Calculated properties

Task: estimate the r²SCAN result for the neutral V_{Ca} defect in Au3 Ca4 Sb1 (I4/mmm, #139) (32 atoms/cell).
Answer: mean outward shift of the defect site's first shell of neighbours 0.051 Å and largest shift of a host atom 0.764 Å

Task: estimate the GGA-PBEsol result for a neutral Y-on-Al antisite in Y3Zn9Al2 (C2/m) (28-atom cell, from the pure elements).
Answer: formation energy 1.2 eV

Q: What does r2SCAN+D3(BJ)-ATM give for Mg4Zn4SeTe7 (Pmm2)?
A: The calculated band gap is 1.9 eV.

Task: estimate the GGA-PBEsol result for Cs2 S1 Sr2 Te2 (C2/m, #12).
Answer: volume 45 Å³/atom

Task: estimate the GGA-PBEsol result for Al6 Hf1 Nb5 Pd4 (Amm2, #38).
Answer: formation energy -0.3 eV/atom

Task: estimate the optPBE-vdW result for Ti substituting for Zr (6-fold site) in Zr10FeSb5 (C2) (1 in 20).
Answer: density of states within about 0.4 eV of the Fermi level 0.862 states/eV per atom, spin polarisation near the Fermi level 0.47 %, net spin moment of the cell 2.823 μB and largest spin moment on one atom 1.484 μB

Task: estimate the HSE result for the Ag_{Ge} defect in Ge1 S7 Sb4 (P-3m1, #164) (1 out of 4) (remark: doubtful: it includes the strain energy of another functional's geometry).
Answer: substitution energy 0.2 eV

Q: What does mBEEF give for CuTaNbSb3 (I212121)?
A: The volume is 19 Å³/atom.

Q: What does GGA-PBEsol give for In5 Nb2 (P4/mbm, #127)?
A: The elastic constant C33 is 234.9 GPa, the elastic constant C44 is 60.60 GPa, the Poisson's ratio (Hill average) is 0.247, the longitudinal speed of sound in a polycrystal is 4.686 km/s, the transverse speed of sound in a polycrystal is 2.718 km/s and the elastic Debye temperature is 325.0 K.

Task: estimate the r2SCAN+D3(BJ)-ATM result for the Cu_{Cd} defect (site 5 of 7) in Cd7 Se6 Te1 (R3m, #160) (1 out of 21) (remark: doubtful: it includes the strain energy of another functional's geometry).
Answer: substitution energy 1.8 eV

Q: What does SevenNet-l3i5 (machine-learned potential) give for the neutral V_{Se} defect in Mo1 Se1 Te3 Ti1 (P-1, #2) (24-atom host supercell, chemical potentials taken from the elemental phases) (remark: doubtful: it includes the strain energy of another functional's geometry)?
A: The formation energy is 2.4 eV.

Q: What does HSE give for the Pt_{Fe} defect (site 2 of 4) in Fe8 Ga1 Sc3 (R3m, #160) (doped with 4.17% platinum)?
A: The density of states within about 0.4 eV of the Fermi level is 0.412 states/eV per atom, the spin polarisation near the Fermi level is -33.69 %, the net spin moment of the cell is 54.92 μB and the largest spin moment on one atom is 3.114 μB.

Q: What does HSE06+D3(BJ) give for the neutral Te_{Pt} defect (site 3 of 3) in Pt3 Se6 Ta1 Te2 (P3m1, #156) (36 atoms/cell)?
A: The density of states within about 0.4 eV of the Fermi level is 0.267 states/eV per atom.

Task: estimate the GGA-PBEsol result for the (11-20) surface plane of Fe1 Ni6 (R-3, #148) (9.8 Å slab).
Answer: net magnetic moment 0.9 μB/atom

Task: estimate the HSE result for the (100) surface of SrMgPt2Sn (I-4m2) (8.7 Å film) (remark: doubtful: it includes the strain energy of another functional's geometry).
Answer: surface energy 1.0 J/m2

Q: What does r²SCAN give for the (001) surface plane of Co1 Cr1 P1 (Pnma, #62) (9.9 Å slab) (remark: doubtful)?
A: The density of states within about 0.2 eV of the Fermi level is 0.825 states/eV per atom, the spin polarisation near the Fermi level is 28.01 % and the largest spin moment on one atom is 3.499 μB.

Q: What does PBEsol+DMFT give for a slab cut parallel to the (010) plane of Ni2 Pt1 (thickness ≈ 11 Å)?
A: The largest lasting moment of a d shell in the paramagnet is 0.576 μB, the largest instantaneous moment of a d shell is 1.069 μB and the mass enhancement of the quasiparticles is 2.147.

Q: What does HSE give for Pt2 Sc1 Si1 (Cmcm, #63)?
A: The volume is 16 Å³/atom.

Q: What does HSE give for AgSb3Te4 (I4/mmm)?
A: The calculated band gap is 0.0 eV.

Q: What does GGA-PBEsol give for CoPt2Ni3 (P3m1)?
A: The transverse speed of sound in a polycrystal is 2.803 km/s and the elastic Debye temperature is 404.0 K.

Task: estimate the PET-MAD-S 1.6 (machine-learned potential) result for LaRu (P63/mmc).
Answer: bulk modulus 78 GPa

Task: estimate the r²SCAN result for the (110) surface plane of Pd5 Sn1 (Cmme, #67) (4.5 Å slab).
Answer: work function 5.0 eV

Task: estimate the r2SCAN+SOC result for the (10-11) surface plane of Bi1 Cs1 Na2 (P-3m1, #164) (8.9 Å slab).
Answer: ionization energy 2.5 eV

Task: estimate the MACE-MPA-0 (machine-learned potential) result for Bi1 Cd1 Sb1 Sr2 (Cmc21, #36).
Answer: volume 34 Å³/atom